Compound & Symmetry & System & Method & Remark & Highest phonon wavenumber at q = 0 (without LO–TO splitting) [1/cm] \\
\hline
Hg3S3TeZn & Pm & keeping the Cd3ZnS3Te lattice & r2SCAN & without LO-TO splitting & 307 \\
L12 Ag3In & - & under uniaxial strain of -0.5% in the [111] direction & BEEF-vdW & doubtful: the k-mesh, or the interpolation on it, may be too coarse; without LO-TO splitting & 135 \\